Compound	Space group	System	Method	Result
BiRuLa₂O₆	R3, rhombohedral	at 2.5 gigapascals	vdW-DF-C09	DOS near EF (about ±0.2 eV) 0.355 states/eV per atom; spin polarization near EF -91.50 %; maximum local spin moment 0.730 μ_B
Ga₅BN₄Sb₂	P3m1, trigonal	-	PET-OMAD-S (machine-learned potential)	formation enthalpy -0.2 eV/atom